| Formula | Symmetry | System | Theory | Result |
|---|---|---|---|---|
| monoclinic InGaSSe | Cm, No. 8 | - | PBE+D3(BJ) | wavenumber of the lowest-lying optical phonon at the Brillouin zone centre (negative if imaginary) 75.04 1/cm |
| rock-salt PbSe | - | -3% strain applied along the [111] axis | GFN1-xTB (tight binding) | strain energy per atom 3.501 meV/atom; σ_uniaxial (tensile > 0) -1.391 GPa |
| Nb6CN2 | P-31m | P-31m order with 67% unlike pairs | DFT-LDA | near-Fermi-level density of states (DOS, window half-width ≈ 0.4 eV) 0.374 states/eV per atom |
| rhombohedral Mo2N | R-3m, No. 166 | under +3.38% shear between [0001] and [1-100] | RPBE | near-Fermi-level density of states (DOS, window half-width ≈ 0.2 eV) 0.563 states/eV per atom; average Fermi velocity 4.100 10⁵ m/s |